Calculated properties

- Zn<sub>4</sub>HfN<sub>4</sub> (zinc hafnium nitride) (space group No. 62): r²SCAN volume 12.0 Å³/atom
- Cu<sub>4</sub>GeO<sub>4</sub> (space group No. 123): r²SCAN volume 13.1 Å³/atom